First-principles data

transition state in the aqueous oxidation of the Ge-H bond of GeH(GeH3)2-H (a cluster model of germanium) by H2SO5, 3 further explicit waters, etchant at 1 mol/L, its parts already together, one-step oxidation; at this point: Ge-O forms, H-O forms, Ge-H breaks and O-O breaks
functional: B3LYP-D4/C-PCM
Ge–H distance to the leaving group: 1.626 Å
magnitude of the imaginary vibrational frequency: 764 cm⁻¹
forming Ge–O bond distance: 3.040 Å
∠(incoming group···central atom–leaving group): 9 deg

gaseous GeH2Br2, name: dibromogermane
functional: ωB97X-D3(BJ)
centre-to-ligand Ge–H distance: 1.524 Å
centre-to-ligand Ge–Br distance: 2.283 Å
bond angle ∠(Br–Ge–Br): 108 deg
angle Br-Ge-H: 108 deg
bond angle ∠(H–Ge–H): 115 deg

the product complex of the gas-phase ligand exchange GeH4 + AlCl3 → GeH3Cl + AlHCl2, singlet
functional: ωB97X-D3(BJ)
Ge–H distance (bond broken in the reaction): 4.81 Å
germanium-hydrogen bond order from Mayer analysis for the bond that the reaction breaks: 0.00
Al–Cl distance (bond broken in the reaction): 2.41 Å
aluminum-chlorine bond order from Mayer analysis for the bond that the reaction breaks: 0.48
r(Ge–Cl) for the bond made in the reaction: 2.23 Å
Mayer bond index of the Ge-Cl bond that the reaction creates: 0.78

third transition state in the aqueous cleavage of the Ge-H bond of Ge(SiH3)2(OH)-H (a cluster model of SiGe) by OH⁻, 3 further explicit waters, etchant at 1 mol/L, associative path; at this point: H transfer
functional: B3LYP-D4/C-PCM
Ge–H distance to the leaving group: 3.340 Å
magnitude of the imaginary vibrational frequency: 1155 cm⁻¹

second transition state in the aqueous cleavage of the Ge-H bond of Ge(OH)3-H by F⁻, 3 further explicit waters, etchant at 1 mol/L, associative path; at this point: Ge-H breaks
functional: B3LYP-D4/C-PCM
Ge–H distance to the leaving group: 2.847 Å
magnitude of the imaginary vibrational frequency: 297 cm⁻¹

gaseous GeH(NMe2)⁺, doublet, cation of: (dimethylamido)hydridogermanium
functional: ωB97X-D3(BJ)
centre-to-ligand Ge–H distance: 1.553 Å
germanium–nitrogen distance: 1.739 Å
angle H-Ge-N: 116 deg

gaseous GeHCl⁺, doublet, cation of: chlorogermylene
functional: ωB97X-D3(BJ)
germanium–hydrogen distance: 1.571 Å
germanium–chlorine distance: 2.049 Å
angle Cl-Ge-H: 116 deg

intermediate in the aqueous cleavage of the Ge-H bond of Ge(GeH3)2(OH)-H (a cluster model of germanium) by HF2⁻, 3 further explicit waters, etchant at 1 mol/L, associative path; at this point: adduct
functional: B3LYP-D4/C-PCM
Ge–H distance to the leaving group: 1.536 Å
new-bond length d(Ge–F): 2.233 Å
angle subtended at the central atom by the added group and the leaving group: 83 deg

second transition state in the aqueous cleavage of the Ge-H bond of Ge(GeH3)2F-H (a cluster model of germanium) by HF, 3 further explicit waters, etchant at 1 mol/L, associative path; at this point: Ge-H breaks and H transfer
functional: B3LYP-D4/C-PCM
Ge–H distance to the leaving group: 1.884 Å
magnitude of the imaginary vibrational frequency: 1037 cm⁻¹

first transition state in the aqueous cleavage of the Ge-H bond of Ge(SiH3)2F-H (a cluster model of SiGe) by F⁻, 3 further explicit waters, etchant at 1 mol/L, associative path; at this point: Ge-O forms and 2 H transfers
functional: B3LYP-D4/C-PCM
Ge–H distance to the leaving group: 1.541 Å
magnitude of the imaginary vibrational frequency: 676 cm⁻¹
forming Ge–O bond distance: 2.113 Å
∠(incoming group···central atom–leaving group): 90 deg

gaseous GeH3(SiMe3)⁺, doublet, cation of: (trimethylsilyl)germane
functional: ωB97X-D3(BJ)
centre-to-ligand Ge–H distance: 1.525 Å
germanium–silicon distance: 2.667 Å
bond angle ∠(H–Ge–H): 117 deg
angle H-Ge-Si: 100 deg

transition state in the aqueous oxidation of the Ge-H bond of GeH(GeH3)(OH)-H (a cluster model of germanium) by peracetic acid, 3 further explicit waters, etchant at 1 mol/L, one-step oxidation; at this point: Ge-O forms, H-O forms, Ge-H breaks, O-O breaks and 2 H transfers
functional: B3LYP-D4/C-PCM
Ge–H distance to the leaving group: 1.632 Å
magnitude of the imaginary vibrational frequency: 817 cm⁻¹
forming Ge–O bond distance: 2.972 Å
∠(incoming group···central atom–leaving group): 13 deg